DFT results

[PBE0@PBE] InGaO₃ in Cm: computed band gap = 3.36 eV; vs observed: InGaO3 (β-Ga2O3 type, C2/m): band gap = 3.3 eV (approximate)
[rVV10] ordered Sn₀.₂₅Ge₀.₇₅S₀.₅Se₀.₅ in Pm, 2D slab, thickness 1 layer: computed band gap = 1.39 eV
[HSE06] Sc2GaN3 in Cmc21, (100) surface, 5.4 Å film: computed band gap = 1.89 eV
[GGA-PBE] AlNbO4 in Cmmm: computed band gap = 1.31 eV
[r²SCAN] TiVCN in P4/mmm, (110) surface, 8.3 Å film: computed band gap = 0.00 eV
[r2SCAN+SOC] ordered Sn₀.₅Ge₀.₅(100) slab in Fmmm, 11.0 Å thick film: computed band gap = 0.00 eV
[PBEsol+D3(BJ)] tetragonal BiOCl in P4/nmm: computed band gap = 2.50 eV; vs observed: band gap = 3.3 eV
[HSE06] Sr₂OsH₆ in Fm-3m: computed band gap = 3.74 eV
[HSE06] CuSi₂N₃(110) slab in Cmc2₁, 14.2 Å thick film: computed band gap = 3.51 eV
[rev-vdW-DF2] Pb4Te3Se, sheet: computed band gap = 1.09 eV
[HSE06] ordered Y₃Ta₀.₅Nb₀.₅O₇ in C2/m: computed band gap = 4.54 eV
[HSEsol] Cd₃Se₂Te(11-20) slab in P3m1, 4.4 Å thick film: computed band gap = 2.73 eV